Calculations on a Si dangling bond with mixed back-bonding (two C, one N) near nitrided-SiO2-covered 4H-SiC(11-20) (0.6 Å into the 4H-SiC from interface 2, total charge 0, reaction: Si• + NH3 → Si-NH2 + H) with r²SCAN (remark: one path at one site in one model; the bonds that change differ from those named; only H's modes are counted; not checked against measurements) yield a zero-point energy contribution to the forward reaction barrier for hydrogen (¹H) of -0.203 eV, a ΔZPE of the forward barrier for D of -0.143 eV, a ZPE correction to the reverse activation energy (H) of 0.091 eV, a zero-point energy correction to the reverse barrier for deuterium of 0.065 eV, a zero-point energy of the products minus that of the reactants, with hydrogen of -0.294 eV and a ZPE(final state) − ZPE(initial state), D isotope of -0.208 eV. Calculations on an O atom (neighbours Ga at 1.87 Å (which has 4 O), Zn at 2.00 Å (4 O), Zn at 2.13 Å (4 O), In at 2.22 Å (6 O); 2.42 Å from the defect) at interstitial H (charge -1; as H on metal; nearest metals Zn at 1.7 Å, Zn at 1.9 Å, In at 2.2 Å, Ga at 2.7 Å and Ga at 3.1 Å) in a-InGaZnO4 (cooling rate 3 K/ps) with r2SCAN ΔSCF (remark: not checked against measurements; a learned potential made the glass; usually not the lowest form at this charge; includes a lasting rearrangement of the glass; without the cell's charged background, about 0.2 eV higher per unit of positive charge) yield an O 1s core-level shift (CLS) from the mean O binding energy in the pristine film of -0.03 eV.